Simulation summary

ErNbMo<sub>4</sub> [F-43m], under uniaxial strain of -2% in the [110] direction by SevenNet-l3i5 (machine-learned potential) -> strain energy E<sub>s</sub> 2.160 meV atom⁻¹, uniaxial stress σ (positive in tension) -1.893 GPa
HfTi3AlN3 [P-3m1], -1% uniaxial strain along [0001] by CHGNet 0.3.0 (machine-learned potential) -> strain energy E<sub>s</sub> 0.447 meV atom⁻¹, uniaxial stress σ (positive in tension) -0.985 GPa
BaCaF<sub>4</sub> [R-3m], +0.75% equibiaxial strain in (11-20) by MACE-MPA-0 (machine-learned potential) -> strain energy E<sub>s</sub> 0.499 meV atom⁻¹, avg. in-plane stress (+ = tension) 0.609 GPa
KO<sub>3</sub>Br [R3m], ε<sub>biax</sub> = -3% in the (0001) plane, all other strains zero by CHGNet 0.3.0 (machine-learned potential) -> strain energy E<sub>s</sub> 5.681 meV atom⁻¹, avg. in-plane stress (+ = tension) -1.659 GPa